Simulation summary

When Ta4NbVN6 (P-6) (2 + 2 superlattice) is calculated with DFT (LDA) (remark: doubtful: it includes the strain energy of another functional's geometry), the formation enthalpy is -1.51 eV atom⁻¹.